Computed values

Calculations on cubic CdTe(111)B on a rhombohedral Tl2O(0001) substrate with r2SCAN+rVV10 with HSE06 band edges yield a valence band step from Tl2O to CdTe of 0.59 eV and a conduction band step from Tl2O to CdTe of 0.92 eV.